Crystal	Symmetry	Case	Theory	Remark	Enthalpy of formation [eV per atom]
ordered Cd0.5Zn0.5O	Cm, #8	-	PBEsol	-	-1.2
Cr3SnO	P-4m2	-	PBE	doubtful	-0.3
CdZnSSe	P3m1, #156	-	PBE	-	-0.7
InGaSeTe	P-6m2, #187	-	PBEsol+D3(BJ)	-	-0.3
GeTaVS6	-	free-standing 2D crystal	PBEsol	doubtful: it includes the strain energy of another functional's geometry	-0.7
AgNa7O4	R-3m, #166	-	PBEsol	doubtful: it includes the strain energy of another functional's geometry	-0.9
TiTaSeTe3	P3m1, #156	-	r²SCAN	doubtful: it includes the strain energy of another functional's geometry	-0.7
GeSc4Te7	P-3m1, #164	-	LDA	-	-1.0